Relaxed structures from a DFT study of a Si vacancy near the interface of Si2N2O on Si(001)

They can include metastable forms and reference structures, such as a clean host or a free molecule. Learned potentials proposed many of the starting structures, and made any amorphous part.

A periodic cell (H8N50O25Si160, charge +2), relaxed in r2SCAN:
243
Lattice="11.5491 0 0 0 11.5491 0 -0.0578 0.2343 28.0609" pbc="T T T"
O 7.35 7.658 0.123
N 11.327 0.218 0.219
N 2.114 4.629 0.571
Si 6.502 0.096 0.681
Si 5.884 7.824 0.849
Si 1.412 0.139 0.861
Si 3.14 3.193 0.869
Si 9.603 4.006 0.888
Si 1.353 7.78 0.867
Si 9.694 0.154 1.01
Si 10.479 7.89 0.975
O 4.823 3.261 1.206
Si 1.885 5.772 1.945
Si 5.628 1.984 2.065
Si 9.663 5.983 2.125
Si 1.903 9.718 2.078
Si 5.938 9.791 2.146
Si 9.575 2.105 2.288
Si 9.752 9.726 2.263
Si 1.946 1.863 2.386
Si 5.741 6.058 2.36
Si 3.892 9.702 3.406
Si 7.582 2.123 3.508
Si 0.036 5.725 3.488
Si 3.746 5.731 3.457
Si 7.743 5.904 3.524
Si 11.523 2.071 3.632
Si 0.098 9.745 3.623
Si 7.787 9.678 3.57
Si 3.883 1.726 3.653
Si 3.858 3.805 4.847
Si 3.858 7.747 4.795
Si 7.682 0.127 4.858
Si 7.695 3.983 4.917
Si 0.051 7.722 4.852
Si 0.027 0.112 4.962
Si -0.01 3.941 4.99
Si 7.71 7.798 4.965
Si 3.881 11.441 5.013
Si 5.756 3.927 6.242
Si 1.956 7.738 6.238
Si 9.61 0.098 6.259
Si 1.961 3.88 6.254
Si 9.601 3.93 6.3
Si 5.745 7.738 6.255
Si 9.677 7.734 6.269
Si 1.936 11.595 6.323
Si 5.82 11.565 6.302
Si 5.777 1.995 7.609
Si 9.607 2.003 7.646
Si 1.964 5.803 7.603
Si 5.75 5.816 7.64
Si 1.928 9.658 7.64
Si 9.613 9.698 7.614
Si 1.946 1.989 7.65
Si 9.623 5.83 7.666
Si 5.785 9.661 7.658
Si -0.001 1.994 8.985
Si 3.866 2.015 8.994
Si 7.682 1.996 8.997
Si 0.036 5.785 8.971
Si 3.84 5.804 9.014
Si 7.681 5.811 9.007
Si 0 9.67 8.992
Si 3.851 9.697 9.013
Si 7.702 9.674 9.017
Si 0.014 7.709 10.306
Si 3.841 7.742 10.329
Si 7.679 7.738 10.346
Si -0.002 11.628 10.34
Si 3.851 0.112 10.357
Si 7.676 0.089 10.37
Si 0.009 3.89 10.392
Si 3.832 3.895 10.418
Si 7.68 3.888 10.404
Si 9.635 7.704 11.635
Si 1.925 0.15 11.712
Si 5.746 7.712 11.694
Si 1.928 7.752 11.683
Si 9.625 11.633 11.706
Si 5.749 0.111 11.755
Si 1.905 3.889 11.811
Si 5.752 3.871 11.786
Si 9.627 3.88 11.757
Si 9.632 9.638 12.935
Si 1.909 9.732 12.947
Si 5.703 9.663 12.974
Si 5.76 5.807 13.111
Si 9.585 5.842 13.061
Si 1.926 5.866 13.107
Si 5.733 1.996 13.242
Si 9.663 1.965 13.163
Si 1.894 1.986 13.252
Si 7.676 9.524 14.197
Si 3.779 9.69 14.332
Si 0.004 9.818 14.276
Si 11.502 5.983 14.391
Si 7.742 1.928 14.521
Si 3.856 5.801 14.5
Si 7.687 5.762 14.472
Si -0.029 2.032 14.684
Si 3.795 1.976 14.697
Si 7.659 11.353 15.577
Si 7.591 7.737 15.732
Si 3.773 7.8 15.72
Si -0.029 7.992 15.667
Si -0.001 4.182 15.849
Si 7.822 3.875 15.907
Si 3.792 11.436 15.903
Si 11.432 11.49 15.933
Si 3.8 4.001 16.07
Si 9.546 8.217 16.909
Si 5.845 10.683 16.879
Si 1.847 7.872 17.086
Si 5.644 8.17 17.067
Si 5.881 3.674 17.215
Si 9.358 11.114 17.16
Si 9.736 4.413 17.327
Si 1.795 4.647 17.326
Si 1.815 11.108 17.258
O 9.27 1.009 17.983
N 1.685 6.308 18.029
N 1.888 9.452 17.991
N 9.093 9.589 18.054
N 6.056 2.195 18.255
H 10.089 3.346 18.29
O 1.496 3.519 18.501
Si 9.757 6.581 18.468
O 5.314 7.281 18.454
N 1.921 0.671 18.602
N 6.279 4.698 18.621
Si 6.146 0.494 18.702
N 8.253 7.156 19.116
Si 1.713 2.215 19.425
Si 5.484 5.98 19.433
Si 8.832 1.467 19.463
Si 6.613 3.265 19.494
Si 8.292 8.856 19.484
N 11.016 7.061 19.635
N 4.847 11.206 19.577
Si 3.312 0.352 19.693
Si 1.111 6.566 19.68
Si 1.661 9.461 19.7
N 7.486 0.48 19.859
N 8.218 3.025 19.94
H 7.914 6.676 19.945
N 3.354 2.053 19.984
N 4.084 5.14 20
O 6.808 9.379 19.961
O 0.094 9.661 20.092
N 2.117 7.912 20.341
O 10.102 1.185 20.431
N 2.539 10.644 20.614
Si 4.092 3.425 20.66
Si 10.834 8.396 20.731
Si 5.487 10.009 20.738
O 5.688 3.126 20.846
N 1.326 5.332 20.796
N 0.788 2.516 20.943
O 6.233 6.453 20.869
N 9.223 8.826 20.949
Si 2.985 5.484 21.252
N 4.735 8.592 21.485
Si 7.461 0.354 21.572
Si 10.818 2.101 21.565
Si 8.407 3.297 21.646
O 10.016 3.529 21.768
Si 1.313 3.929 21.801
Si 3.07 8.137 21.814
N 3.04 3.888 21.894
N 5.989 11.151 21.964
H 7.667 4.474 22.081
Si 5.904 7.426 22.156
O 11.47 8.098 22.201
Si 2.392 10.793 22.282
N 8.649 10.996 22.372
N 8 1.803 22.46
N 3.064 6.589 22.529
Si 8.671 9.308 22.491
N 7.225 8.365 22.82
O 1.038 11.46 22.808
O 3.578 11.682 22.863
N 2.511 9.259 22.96
H 5.9 2.623 23.082
Si 5.131 0.328 23.217
N 10.706 1.463 23.191
Si 9.101 0.769 23.386
N 5.132 2.046 23.383
N 0.761 4.333 23.456
N 5.366 6.361 23.561
Si 11.048 8.059 23.762
H 6.909 8.609 23.759
Si 0.749 1.111 23.855
N 2.113 2.168 23.941
N 9.741 9.182 23.918
Si 3.735 5.981 24.012
N 10.41 6.506 24.034
Si 3.793 2.618 24.229
O 7.796 5.671 24.18
N 3.439 4.324 24.473
Si 11.295 5.144 24.492
Si 2.143 9.375 24.613
Si 1.824 3.706 24.693
Si 6.385 6.032 24.845
N 0.853 8.194 24.824
N 5.54 11.39 24.797
H 1.657 10.681 24.942
N 8.576 11.672 24.938
Si 9.157 5.901 24.978
H 5.444 10.431 25.1
N 9.914 4.364 25.195
Si 9.248 10.117 25.271
O 0.504 0.755 25.423
N 3.22 6.822 25.435
O 3.453 9.36 25.661
O 6.427 7.364 25.768
N 4.035 1.996 25.876
O 6.143 4.75 25.922
N 0.719 5.553 25.923
Si 1.524 7.026 25.881
Si 5.4 1.011 26.018
O 8.11 9.317 26.121
N 6.87 2.048 26.154
O 8.851 6.743 26.331
O 10.436 10.522 26.31
Si 8.289 1.03 26.411
N 1.544 3.206 26.356
N 9.818 1.795 26.479
Si 11 0.499 26.587
Si 9.872 3.473 26.625
Si 7.033 3.634 26.642
Si 7.71 7.86 26.635
Si 3.54 8.048 26.624
Si 2.771 2.152 27.025
Si 0.936 4.488 27.328
N 1.971 7.819 27.345
O 5.45 11.755 27.439
N 8.396 3.961 27.529
O 2.281 0.674 27.58
H 9.991 8.239 27.633
O 4.685 8.124 27.743
N 10.905 4.091 27.858
N 8.111 0.368 28.038

A periodic cell (H8N50O25Si160, charge +2), relaxed in r2SCAN:
243
Lattice="11.5491 0 0 0 11.5491 0 -0.0578 0.2343 28.0609" pbc="T T T"
O 7.355 7.634 0.109
N 11.302 0.184 0.175
O 5.965 3.13 0.509
N 2.67 2.801 0.644
Si 6.55 11.512 0.673
Si 1.373 0.067 0.803
Si 9.528 3.978 0.812
Si 2.155 4.413 0.798
Si 5.885 7.753 0.832
Si 1.346 7.73 0.9
Si 9.683 0.116 0.976
Si 10.484 7.855 0.994
Si 6.013 2.025 1.802
Si 2.123 1.89 2.12
Si 9.688 5.943 2.121
Si 1.937 9.697 2.059
Si 5.978 9.713 2.145
Si 9.672 2.101 2.229
Si 5.791 5.995 2.322
Si 9.784 9.716 2.263
Si 1.985 6.009 2.413
Si 4.1 2.003 3.359
Si 3.944 9.787 3.387
Si 7.73 2.114 3.484
Si 0.134 2.154 3.462
Si 7.778 5.936 3.528
Si 11.523 5.822 3.63
Si 7.829 9.672 3.574
Si 0.138 9.783 3.61
Si 3.938 5.935 3.673
Si 3.989 0.134 4.819
Si 7.767 0.145 4.836
Si 3.951 3.893 4.84
Si 0.141 0.209 4.87
Si 7.763 3.994 4.889
Si 0.073 7.822 4.929
Si 3.941 7.935 4.915
Si 0.062 3.937 4.972
Si 7.771 7.815 4.986
Si 5.87 0.102 6.235
Si 2.057 0.155 6.22
Si 9.713 0.157 6.203
Si 2.035 3.926 6.234
Si 5.841 3.968 6.242
Si 9.662 3.948 6.279
Si 2.008 7.823 6.275
Si 5.834 7.832 6.313
Si 9.707 7.797 6.32
Si 2.008 2.04 7.63
Si 5.837 2.041 7.603
Si 9.664 2.034 7.633
Si 2.022 5.853 7.595
Si 5.81 5.865 7.638
Si 2.003 9.777 7.605
Si 9.685 9.785 7.611
Si 9.686 5.855 7.659
Si 5.841 9.775 7.653
Si 0.057 2.033 8.97
Si 7.738 2.033 8.991
Si 3.92 2.053 8.985
Si 0.093 5.82 8.965
Si 3.895 5.84 9.008
Si 7.74 5.847 9.001
Si 0.074 9.75 8.974
Si 3.906 9.761 9.005
Si 7.763 9.767 9.006
Si 0.042 0.131 10.346
Si 0.071 7.765 10.278
Si 3.885 7.79 10.311
Si 7.729 7.799 10.313
Si 7.723 0.146 10.388
Si 3.893 0.158 10.362
Si 0.056 3.924 10.386
Si 3.876 3.93 10.414
Si 7.725 3.925 10.4
Si 9.683 7.749 11.61
Si 9.671 0.125 11.716
Si 1.966 0.187 11.719
Si 5.795 7.748 11.671
Si 1.971 7.785 11.671
Si 5.789 0.148 11.761
Si 1.946 3.916 11.809
Si 5.793 3.898 11.782
Si 9.67 3.909 11.752
Si 9.659 9.669 12.933
Si 1.936 9.759 12.945
Si 9.617 5.879 13.042
Si 5.733 9.69 12.967
Si 5.796 5.841 13.094
Si 1.957 5.896 13.097
Si 5.762 2.025 13.248
Si 9.692 1.999 13.172
Si 1.924 2.015 13.258
Si 7.701 9.539 14.198
Si 3.808 9.702 14.328
Si 0.028 9.838 14.278
Si -0.022 6.006 14.381
Si 7.767 1.946 14.53
Si 3.888 5.82 14.488
Si 7.716 5.78 14.462
Si 3.822 1.993 14.703
Si -0.003 2.053 14.693
Si 7.66 11.365 15.582
Si 7.599 7.748 15.731
Si 3.789 7.809 15.718
Si -0.024 8.008 15.666
Si 0.009 4.204 15.844
Si 7.83 3.892 15.911
Si 3.807 11.442 15.903
Si 11.44 11.504 15.94
Si 3.822 4.021 16.063
Si 9.549 8.228 16.915
Si 5.85 10.681 16.892
Si 1.856 7.872 17.08
Si 5.651 8.163 17.083
Si 5.889 3.676 17.23
Si 9.354 11.117 17.171
Si 9.743 4.424 17.326
Si 1.81 4.652 17.318
Si 1.825 11.096 17.257
O 9.239 1.008 17.992
N 1.689 6.313 18.019
N 1.895 9.442 17.989
N 9.082 9.593 18.06
N 6.046 2.189 18.259
H 10.091 3.352 18.284
O 1.519 3.499 18.468
Si 9.748 6.586 18.472
O 5.32 7.269 18.465
N 1.926 0.643 18.601
N 6.282 4.691 18.638
Si 6.125 0.485 18.724
N 8.24 7.157 19.111
Si 1.718 2.193 19.4
Si 8.805 1.449 19.479
Si 6.601 3.252 19.509
Si 5.481 5.968 19.456
Si 8.279 8.854 19.498
N 11.009 7.063 19.631
N 4.841 11.182 19.604
Si 3.307 0.33 19.714
Si 1.104 6.569 19.668
Si 1.653 9.45 19.701
N 7.455 0.472 19.879
N 8.208 3.012 19.947
H 7.898 6.674 19.939
N 3.352 2.033 19.978
N 4.079 5.122 20.004
O 6.801 9.372 19.998
O 0.083 9.653 20.075
N 2.109 7.904 20.346
O 10.078 1.146 20.432
N 2.526 10.621 20.624
Si 4.084 3.4 20.673
Si 10.825 8.397 20.735
N 1.311 5.317 20.757
Si 5.477 9.99 20.787
N 0.763 2.483 20.889
O 5.678 3.102 20.858
O 6.221 6.428 20.898
N 9.213 8.814 20.953
Si 2.965 5.462 21.241
N 4.731 8.559 21.52
Si 7.425 0.348 21.596
Si 10.804 2.066 21.552
Si 8.395 3.282 21.656
Si 1.284 3.899 21.73
O 10.008 3.498 21.754
Si 3.062 8.116 21.829
N 3.001 3.865 21.872
N 5.962 11.143 22.02
H 7.675 4.473 22.088
Si 5.89 7.37 22.216
O 11.467 8.111 22.204
Si 2.38 10.766 22.294
N 8.625 10.979 22.36
N 7.98 1.793 22.472
N 3.038 6.561 22.525
Si 8.638 9.29 22.493
N 7.221 8.311 22.848
O 1.012 11.415 22.806
O 3.556 11.686 22.832
N 2.512 9.236 22.989
N 10.694 1.432 23.178
Si 5.088 0.322 23.277
Si 9.079 0.748 23.385
H 5.949 2.569 23.402
N 0.693 4.252 23.36
N 5.09 2.041 23.461
N 5.335 6.293 23.625
Si 0.733 1.072 23.85
Si 10.988 8.036 23.751
H 6.968 8.481 23.822
N 2.118 2.11 23.942
N 10.303 6.477 23.922
N 9.701 9.17 23.916
Si 3.699 5.945 24.009
O 7.683 5.555 24.248
Si 11.188 5.095 24.332
Si 3.771 2.6 24.351
N 3.369 4.301 24.464
Si 1.762 3.667 24.601
Si 2.092 9.355 24.632
N 0.786 8.188 24.835
Si 9.081 5.858 24.933
H 1.64 10.675 24.941
N 5.397 11.398 24.884
N 8.503 11.649 24.915
Si 6.292 5.878 24.979
N 9.85 4.322 25.101
H 5.314 10.437 25.187
Si 9.179 10.101 25.261
O 0.455 0.721 25.41
N 3.162 6.786 25.426
N 0.628 5.536 25.724
O 3.348 9.316 25.744
Si 1.463 6.985 25.839
O 6.38 7.285 25.806
Si 5.336 1.014 26.14
N 3.987 2.077 26.055
O 6.032 4.688 26.11
O 8.038 9.286 26.089
N 6.786 2.018 26.258
N 1.448 3.18 26.262
O 8.863 6.753 26.275
O 10.37 10.505 26.295
Si 8.197 1.025 26.386
N 9.738 1.773 26.444
Si 10.92 0.491 26.548
Si 9.695 3.459 26.545
Si 7.681 7.817 26.607
Si 3.491 7.969 26.647
Si 2.616 2.201 27.088
Si 6.711 3.542 27.121
Si 0.72 4.483 27.088
N 1.928 7.651 27.382
N 8.329 3.946 27.522
O 5.388 11.664 27.517
O 2.25 0.672 27.556
H 10.038 8.204 27.637
N 10.784 4.076 27.744
O 4.638 8.056 27.769
N 8.126 0.268 28.006

A periodic cell (H8N50O25Si160, charge +2), relaxed in r2SCAN:
243
Lattice="11.5491 0 0 0 11.5491 0 -0.0578 0.2343 28.0609" pbc="T T T"
N 11.307 0.14 0.126
O 7.344 7.679 0.106
O 5.957 3.138 0.498
Si 1.454 11.532 0.471
N 2.32 1.483 0.662
Si 6.564 11.512 0.677
Si 9.548 3.983 0.842
Si 5.87 7.804 0.817
Si 1.323 7.906 0.853
Si 9.713 0.129 0.952
Si 10.466 7.915 0.983
Si 1.998 4.512 1.169
Si 6.027 2.051 1.795
Si 1.933 9.854 2.038
Si 2.198 2.433 2.08
Si 9.689 5.987 2.113
Si 9.707 2.103 2.234
Si 5.978 9.745 2.16
Si 5.746 6.046 2.308
Si 9.776 9.757 2.271
Si 1.937 6.325 2.447
Si 0.178 2.135 3.449
Si 4.137 2.185 3.36
Si 3.937 9.879 3.371
Si 7.754 2.143 3.478
Si 7.759 5.983 3.505
Si 11.504 5.894 3.648
Si 7.827 9.713 3.586
Si 0.138 9.829 3.597
Si 3.908 6.059 3.682
Si 7.762 0.189 4.84
Si 3.97 0.253 4.768
Si 0.139 0.229 4.883
Si 0.097 3.961 4.929
Si 3.971 4.024 4.866
Si 7.776 4.04 4.868
Si 0.059 7.883 4.947
Si 3.938 8.043 4.93
Si 7.767 7.851 4.985
Si 2.064 0.208 6.213
Si 5.846 0.176 6.21
Si 9.706 0.201 6.205
Si 2.042 3.983 6.235
Si 5.868 4.048 6.248
Si 9.686 3.99 6.251
Si 2.003 7.88 6.28
Si 5.835 7.899 6.316
Si 9.696 7.851 6.33
Si 2.009 2.09 7.624
Si 5.835 2.105 7.592
Si 9.668 2.083 7.623
Si 2.021 5.906 7.595
Si 5.821 5.935 7.646
Si 9.698 5.892 7.645
Si 2.005 9.832 7.605
Si 5.833 9.847 7.643
Si 9.678 9.834 7.618
Si 0.058 2.074 8.964
Si 3.921 2.095 8.979
Si 7.739 2.078 8.98
Si 0.095 5.861 8.964
Si 3.898 5.878 9.004
Si 7.753 5.891 8.998
Si 0.073 9.793 8.972
Si 3.906 9.8 9.003
Si 7.753 9.818 9.002
Si 0.043 0.17 10.342
Si 0.07 7.805 10.273
Si 3.885 7.827 10.306
Si 7.732 7.843 10.307
Si 3.893 0.196 10.356
Si 7.723 0.192 10.384
Si 0.057 3.961 10.381
Si 3.875 3.966 10.41
Si 7.727 3.965 10.395
Si 9.684 7.78 11.606
Si 1.966 0.214 11.714
Si 9.671 0.154 11.712
Si 9.671 3.936 11.748
Si 1.971 7.813 11.666
Si 5.796 7.772 11.665
Si 5.787 0.174 11.756
Si 1.945 3.942 11.804
Si 5.793 3.923 11.777
Si 9.662 9.696 12.93
Si 1.936 9.784 12.939
Si 9.616 5.905 13.037
Si 5.73 9.713 12.961
Si 1.956 5.92 13.091
Si 5.795 5.864 13.09
Si 5.759 2.047 13.242
Si 9.692 2.023 13.169
Si 1.923 2.037 13.253
Si 7.7 9.543 14.187
Si 3.804 9.712 14.327
Si 0.032 9.85 14.28
Si -0.021 6.018 14.379
Si 7.765 1.956 14.522
Si 3.885 5.834 14.482
Si 7.716 5.79 14.458
Si 3.818 2.002 14.699
Si -0.003 2.063 14.69
Si 7.653 11.369 15.564
Si 3.783 7.816 15.718
Si 7.597 7.755 15.727
Si -0.021 8.016 15.665
Si 0.008 4.211 15.839
Si 7.824 3.898 15.906
Si 3.799 11.448 15.904
Si 11.439 11.512 15.942
Si 3.817 4.028 16.052
Si 9.55 8.23 16.91
Si 5.847 10.68 16.878
Si 1.853 7.863 17.092
Si 5.646 8.16 17.083
Si 5.878 3.673 17.222
Si 9.343 11.117 17.157
Si 9.74 4.423 17.319
Si 1.81 4.645 17.319
Si 1.819 11.088 17.272
O 9.204 1.016 17.955
N 1.692 6.299 18.024
N 1.891 9.433 18.002
N 9.08 9.595 18.052
N 6.028 2.182 18.247
H 10.092 3.349 18.273
O 1.53 3.486 18.465
Si 9.752 6.58 18.463
O 5.309 7.261 18.461
N 1.92 0.634 18.616
N 6.263 4.684 18.631
Si 6.119 0.476 18.71
N 8.24 7.151 19.095
Si 1.72 2.189 19.413
Si 8.788 1.451 19.451
Si 6.583 3.244 19.499
Si 5.465 5.959 19.457
Si 8.278 8.846 19.49
N 11.015 7.04 19.623
N 4.84 11.165 19.582
Si 3.309 0.316 19.715
Si 1.11 6.54 19.682
Si 1.67 9.425 19.721
N 7.451 0.459 19.859
N 8.19 3.007 19.926
H 7.888 6.666 19.917
N 3.351 2.017 19.993
N 4.071 5.107 20.017
O 6.795 9.352 19.991
O 0.103 9.623 20.113
N 2.122 7.871 20.35
O 10.082 1.158 20.373
N 2.559 10.597 20.632
Si 4.082 3.386 20.689
Si 10.827 8.361 20.739
N 1.313 5.297 20.786
Si 5.465 9.968 20.776
N 0.767 2.486 20.895
O 5.676 3.089 20.858
O 6.217 6.417 20.89
N 9.217 8.799 20.939
Si 2.967 5.442 21.266
Si 10.787 2.08 21.504
N 4.726 8.541 21.536
Si 7.418 0.329 21.576
Si 8.378 3.274 21.638
O 9.991 3.509 21.713
Si 1.292 3.88 21.778
Si 3.058 8.084 21.845
N 3.012 3.846 21.9
N 5.95 11.129 21.993
H 7.653 4.457 22.082
Si 5.891 7.346 22.221
O 11.442 8.016 22.205
Si 2.379 10.738 22.302
N 8.613 10.957 22.349
N 7.972 1.776 22.444
Si 8.646 9.266 22.482
N 3.051 6.533 22.554
O 1.017 11.443 22.735
N 7.23 8.281 22.842
O 3.558 11.592 22.942
N 2.44 9.194 22.969
N 10.671 1.435 23.107
Si 5.108 0.273 23.29
Si 9.08 0.737 23.357
H 5.914 2.543 23.371
N 0.712 4.223 23.411
N 5.072 1.992 23.457
N 5.351 6.252 23.626
Si 0.704 1.085 23.78
Si 10.993 7.968 23.762
H 7.005 8.426 23.826
N 9.719 9.132 23.895
N 2.088 2.101 23.972
Si 3.719 5.899 24.037
N 10.337 6.419 24.007
O 7.712 5.542 24.261
Si 3.747 2.538 24.353
Si 11.216 5.035 24.412
N 3.392 4.252 24.515
Si 2.034 9.297 24.618
Si 1.768 3.665 24.717
N 0.798 8.062 24.839
H 1.46 10.576 24.892
N 5.519 11.342 24.869
N 8.543 11.638 24.903
Si 6.31 5.848 24.98
Si 9.095 5.815 24.987
N 9.862 4.284 25.161
Si 9.184 10.069 25.234
H 5.51 10.373 25.154
O 0.307 0.701 25.286
N 3.2 6.742 25.464
O 3.324 9.298 25.678
N 0.767 5.357 25.794
O 6.376 7.25 25.818
Si 1.502 6.891 25.875
N 3.966 1.907 26.028
O 8.018 9.257 26.032
Si 5.372 0.944 26.127
O 6.061 4.656 26.105
N 6.789 1.994 26.266
O 8.853 6.724 26.318
O 10.362 10.438 26.291
Si 8.2 1.002 26.382
N 1.51 3.024 26.363
Si 10.889 0.438 26.506
N 9.73 1.746 26.474
Si 9.717 3.422 26.599
Si 7.673 7.805 26.607
Si 3.489 7.99 26.629
Si 2.536 1.742 26.968
O 2.069 11.677 27.011
Si 6.73 3.523 27.125
Si 0.829 4.314 27.24
N 1.933 7.662 27.384
O 5.416 11.613 27.516
N 8.346 3.924 27.558
H 9.981 8.259 27.64
O 4.638 8.148 27.745
N 10.815 4.032 27.79
N 8.135 0.251 28.009

A periodic cell (H8N50O25Si160, charge +1, net moment 1 μB), relaxed in r2SCAN:
243
Lattice="11.5491 0 0 0 11.5491 0 -0.0578 0.2343 28.0609" pbc="T T T"
O 7.353 7.455 0.118
N 11.315 0.189 0.174
O 5.89 3.02 0.341
N 2.666 2.816 0.637
Si 6.652 11.328 0.657
Si 1.385 0.076 0.815
Si 9.512 3.973 0.787
Si 2.129 4.42 0.808
Si 5.888 7.472 0.885
Si 1.34 7.715 0.906
Si 9.696 0.104 0.966
Si 10.477 7.836 1.004
Si 5.845 3.113 2.011
Si 2.092 1.933 2.125
Si 9.664 5.929 2.132
Si 5.974 9.53 2.093
Si 1.937 9.696 2.053
Si 9.613 2.104 2.202
Si 5.802 5.571 2.32
Si 9.776 9.709 2.262
Si 1.998 6.01 2.435
Si 4.035 2.173 3.403
Si 7.632 2.185 3.409
Si 3.96 9.812 3.357
Si 0.076 2.172 3.451
Si 11.515 5.826 3.627
Si 7.768 5.947 3.574
Si 7.803 9.682 3.56
Si 0.134 9.791 3.603
Si 3.958 5.965 3.699
Si 4.001 0.195 4.759
Si 7.709 0.189 4.768
Si 0.12 0.225 4.854
Si 3.879 3.978 4.935
Si 7.777 4.003 4.91
Si 0.066 7.833 4.927
Si 3.943 7.96 4.899
Si 0.038 3.947 4.978
Si 7.772 7.829 4.978
Si 5.85 0.137 6.218
Si 2.058 0.189 6.181
Si 9.668 0.189 6.159
Si 1.976 3.962 6.294
Si 5.833 3.997 6.252
Si 9.657 3.961 6.307
Si 2.008 7.848 6.264
Si 9.698 7.825 6.318
Si 5.831 7.864 6.31
Si 1.992 2.045 7.634
Si 9.657 2.035 7.633
Si 5.826 2.064 7.599
Si 1.993 5.896 7.617
Si 5.804 5.896 7.639
Si 1.995 9.807 7.582
Si 5.831 9.802 7.638
Si 9.673 9.816 7.592
Si 9.676 5.881 7.662
Si 0.046 2.035 8.978
Si 7.728 2.048 8.989
Si 3.909 2.07 8.984
Si 0.071 5.858 8.985
Si 3.883 5.864 9.007
Si 7.731 5.872 9.005
Si 0.063 9.789 8.956
Si 3.895 9.786 8.992
Si 7.751 9.795 8.995
Si 0.057 7.805 10.279
Si 3.876 7.814 10.304
Si 7.721 7.825 10.309
Si 0.044 0.142 10.359
Si 3.888 0.175 10.361
Si 7.72 0.163 10.388
Si 0.048 3.938 10.383
Si 3.867 3.947 10.409
Si 7.721 3.94 10.396
Si 9.67 7.779 11.613
Si 9.665 0.138 11.717
Si 1.965 0.199 11.725
Si 1.962 7.809 11.668
Si 5.784 7.77 11.665
Si 5.783 0.16 11.758
Si 1.94 3.93 11.808
Si 5.787 3.912 11.777
Si 9.664 3.922 11.753
Si 9.658 9.688 12.944
Si 9.617 5.896 13.037
Si 5.734 9.703 12.968
Si 1.94 9.772 12.955
Si 1.955 5.912 13.093
Si 5.793 5.855 13.087
Si 5.762 2.037 13.246
Si 9.694 2.008 13.175
Si 1.926 2.026 13.262
Si 7.694 9.555 14.199
Si 3.812 9.709 14.332
Si 0.027 9.845 14.283
Si -0.023 6.015 14.38
Si 7.766 1.952 14.527
Si 3.889 5.828 14.485
Si 7.713 5.794 14.456
Si 3.825 1.999 14.704
Si -0.001 2.056 14.693
Si 7.668 11.373 15.591
Si 3.796 7.813 15.72
Si 7.608 7.758 15.729
Si -0.012 8.013 15.671
Si 0.017 4.208 15.841
Si 7.834 3.9 15.904
Si 3.813 11.446 15.909
Si 11.449 11.504 15.951
Si 3.832 4.025 16.065
Si 9.556 8.226 16.916
Si 5.856 10.683 16.896
Si 1.865 7.868 17.079
Si 5.66 8.163 17.081
Si 5.902 3.671 17.23
Si 9.361 11.114 17.172
Si 9.749 4.423 17.319
Si 1.818 4.644 17.313
Si 1.836 11.088 17.259
O 9.251 1.002 18.001
N 1.699 6.304 18.02
N 1.911 9.436 17.997
N 9.091 9.589 18.069
N 6.06 2.181 18.265
H 10.087 3.347 18.276
O 1.53 3.484 18.464
Si 9.758 6.58 18.466
O 5.33 7.26 18.463
N 1.934 0.625 18.616
N 6.3 4.682 18.642
Si 6.132 0.476 18.73
N 8.249 7.148 19.108
Si 1.731 2.18 19.396
Si 8.814 1.435 19.487
Si 6.617 3.244 19.513
Si 5.494 5.96 19.451
Si 8.291 8.843 19.499
N 11.019 7.052 19.634
N 4.852 11.175 19.624
Si 3.315 0.315 19.727
Si 1.113 6.557 19.664
Si 1.664 9.441 19.705
N 7.461 0.461 19.888
H 7.909 6.662 19.934
N 3.365 2.021 19.977
N 8.221 2.997 19.96
N 4.092 5.111 20
O 6.814 9.361 20.008
O 0.091 9.645 20.075
O 10.088 1.128 20.44
N 2.115 7.893 20.352
N 2.536 10.605 20.642
Si 4.098 3.389 20.669
Si 10.838 8.386 20.735
N 1.319 5.3 20.751
Si 5.489 9.977 20.795
N 0.776 2.466 20.888
O 5.691 3.094 20.863
O 6.235 6.416 20.893
N 9.223 8.786 20.958
Si 2.973 5.447 21.233
N 4.738 8.543 21.513
Si 7.439 0.324 21.602
Si 10.822 2.045 21.557
Si 8.409 3.256 21.669
Si 1.298 3.882 21.724
O 10.023 3.474 21.768
Si 3.071 8.096 21.832
N 3.013 3.851 21.866
N 5.981 11.117 22.041
H 7.687 4.442 22.104
Si 5.897 7.36 22.205
O 11.489 8.122 22.207
Si 2.402 10.736 22.314
N 8.649 10.952 22.348
N 8 1.764 22.483
N 3.038 6.54 22.522
Si 8.649 9.264 22.496
N 7.223 8.3 22.845
O 1.031 11.37 22.836
O 3.576 11.659 22.851
N 2.551 9.209 23.014
N 10.718 1.4 23.179
Si 5.106 0.289 23.304
Si 9.105 0.708 23.381
H 5.977 2.53 23.43
N 0.711 4.227 23.356
N 5.113 2.008 23.472
N 5.335 6.285 23.603
Si 11.009 8.024 23.751
H 6.968 8.467 23.818
Si 0.755 1.043 23.858
N 2.138 2.083 23.941
N 10.332 6.458 23.898
N 9.701 9.133 23.928
Si 3.705 5.919 24.002
O 7.706 5.574 24.188
Si 11.202 5.072 24.321
Si 3.791 2.574 24.356
N 3.387 4.273 24.452
Si 1.78 3.642 24.594
Si 2.141 9.324 24.662
N 0.802 8.184 24.843
Si 9.098 5.844 24.897
Si 6.317 5.876 24.932
N 5.389 11.364 24.923
N 8.52 11.595 24.901
H 1.728 10.659 24.978
N 9.849 4.3 25.069
H 5.229 10.413 25.231
Si 9.196 10.058 25.284
O 0.485 0.699 25.419
N 3.153 6.744 25.419
N 0.617 5.523 25.721
Si 1.458 6.965 25.84
O 6.409 7.275 25.771
O 3.394 9.25 25.787
O 6.058 4.662 26.026
N 4.004 2.068 26.062
Si 5.355 1.006 26.161
N 6.818 1.989 26.186
O 8.079 9.245 26.157
Si 8.218 0.994 26.344
N 1.462 3.175 26.257
O 8.884 6.715 26.251
O 10.403 10.485 26.288
N 9.751 1.755 26.408
Si 10.937 0.476 26.547
Si 9.692 3.442 26.519
Si 7.698 7.76 26.624
Si 3.505 7.881 26.673
Si 6.719 3.508 27.039
Si 2.632 2.205 27.097
Si 0.714 4.47 27.085
N 1.926 7.608 27.388
N 8.318 3.927 27.487
O 2.267 0.678 27.569
H 10.031 8.184 27.647
O 5.421 11.73 27.584
N 10.771 4.06 27.721
O 4.65 7.844 27.795
N 8.172 11.751 27.944
